DFT results

Q: What does HISS give for a bismuth dopant on a hafnium site (BiHf) in m-HfO<sub>2</sub> (total magnetic moment 1 μB for q = 0 and 0 μB for q = -1) (remark: one charge is never the lowest (negative U); such values missed their lab check)?
A: The FWHM at 0 K of the luminescence from electron capture by a centre of charge 0 is 0.63 eV.